Calculations on Zr4LiC2Bi (P-6m2) with DFT (PBEsol) yield an optical reflectivity at a wavelength of 589 nm of 46.70 %, an index of refraction at 589 nm of 2.360, an imaginary refractive index (589 nm) of 2.534, an index of refraction at 193 nm of 1.678 and an imaginary refractive index (193 nm) of 2.057.
Calculations on HfAg5 (P4/mmm) with TM yield an optical reflectivity at a wavelength of 589 nm of 76.12 %, an index of refraction at 589 nm of 1.127, an index of refraction at 193 nm of 1.027 and an imaginary refractive index (193 nm) of 1.425.
Calculations on AgCu2S2O10 (C2/m) (-3% uniaxial strain along [010]) with optPBE-vdW yield an optical reflectivity at a wavelength of 589 nm of 10.54 %, an index of refraction at 589 nm of 1.066, an imaginary refractive index (589 nm) of 0.706, an index of refraction at 193 nm of 1.975 and an imaginary refractive index (193 nm) of 0.205.
With r2SCAN-L, we obtain for Au6InSn (Cmmm) an optical reflectivity at a wavelength of 589 nm of 72.53 %, an index of refraction at 589 nm of 1.732, an imaginary refractive index (589 nm) of 4.215, an index of refraction at 193 nm of 1.175 and an imaginary refractive index (193 nm) of 1.722.